Li$_4$BiCuO$_6$ (No. 5) was studied in r2SCAN, where its average volume of lithium atoms by Bader partitioning equals 3.0 Å3, its average volume of bismuth atoms by Bader partitioning equals 12.1 Å3, its average volume of copper atoms by Bader partitioning equals 7.6 Å3 and its average volume of oxygen atoms by Bader partitioning equals 13.9 Å3.

Ag$_2$Au$_7$Ge$_2$ (No. 71) was studied in r2SCAN, where its mean atomic volume equals 18.1 A^3/atom.

Within r2SCAN, YMgAu$_2$Al$_2$ (No. 164) is found to have a plasma frequency of 5.57 eV, a root-mean-square Fermi velocity of 7.10 ×10⁵ m/s, an electrical resistivity times electron MFP of 11.9 ×10⁻¹⁶ Ω m², a smallest intraband plasma frequency of 4.53 eV, a max. plasma freq. of 6.02 eV and a resistivity scaling figure of merit ρλ for the best axis of 10.5 ×10⁻¹⁶ Ω m².

Nb$_2$AuAl$_3$ (No. 194) was studied in r2SCAN, where its zz component of the Nb electric-field-gradient tensor in its principal axis system equals -5.34 ×10²¹ V/m², its quadrupole asymmetry parameter for niobium equals 0.00, its absolute value of eQV_zz/h at the niobium nucleus equals 41.3 MHz, its highest Nb NQR frequency equals 6.88 MHz, its zz component of the Al electric-field-gradient tensor in its principal axis system equals 0.27 ×10²¹ V/m² and its quadrupole asymmetry parameter for aluminum equals 0.48.

Y$_5$Zn$_2$Sb (No. 140) was studied in r2SCAN (remark: metallic, and in good metals electrons carry most of the heat), where its B/G ratio equals 1.72, its v$_l$ equals 4.42 km/s, its shear-wave speed c$_s$ equals 2.53 km/s, its mean sound velocity v$_m$ equals 2.81 km/s, its θ$_D$ equals 282 K and its κ$_{ph}$,min equals 0.60 W/(m·K).

Hf4TiC5 (I4/m) was studied in r2SCAN, where its plasma frequency equals 3.55 eV, its root-mean-square Fermi velocity equals 6.96 ×10⁵ m/s, its electrical resistivity times electron MFP equals 28.4 ×10⁻¹⁶ Ω m², its smallest intraband plasma frequency equals 3.52 eV, its max. plasma freq. equals 3.61 eV and its resistivity scaling figure of merit ρλ for the best axis equals 27.6 ×10⁻¹⁶ Ω m².

Within r2SCAN, Fe$_2$RhPt$_6$ (No. 12) is found to have a nearest-neighbour Fe–Pt distance of 2.69 Å, a closest Pt–Pt contact distance of 2.70 Å and a nearest-neighbour Rh–Pt distance of 2.70 Å.

Within r2SCAN, Zr$_6$ZnBi (No. 200) is found to have a heat of formation of -0.18 eV/atom.